First-principles data

Formula, Space group, Method, Result
NaCoO2, Pna21, r2SCAN+rVV10, volume 13.0 Å³/atom
orthorhombic GaCoMg, Pnma, r2SCAN meta-GGA, formation energy -0.06 eV/atom